- Ge2Bi2S5 (space group P-3m1), sheet, 1 layer: TPSS electron affinity 5.1 eV